{"formula": "monoclinic hafnia", "sg": "P21/c", "case": "P dopant on an O site, on the O site with 4 Hf neighbours at a mean 2.20 Å, net spin 0 μB at charge +5 and 1 μB at charge +4, in a metastable form at charge +5", "xc": "r2SCAN + one-dimensional multiphonon theory with HSE06 coupling", "remark": "it has rearranged away from the named sites; one charge is never the lowest (negative U); an unsure charge correction; one vibration describes it poorly; other routes probably dominate; depends on where the coupling is taken; such values missed their lab check badly, and real capture can be far faster", "direct NMP electron capture cross section, 300 K, charge state +5 [cm²]": 5.5e-16}